Calculated properties

Formula  Symmetry  Theory  Shear elastic modulus [GPa]  Young's modulus E [GPa]
W₄Cr  No. 139  DFT (r2SCAN)  144  375
Mg₆CdZnO₈  No. 123  DFT (r2SCAN)  105  261
Tl₂Cu₂ZrTiTe₆  No. 12  DFT (r2SCAN)  17  45
Zn8TeSe2S5  P1  DFT (r2SCAN)  32  84
Sc3AlO  Pm-3m  DFT (r2SCAN)  70  174
WO₃  No. 62  DFT (r2SCAN)  46  109
YTi₂Rh₂  No. 139  DFT-PBEsol  45  123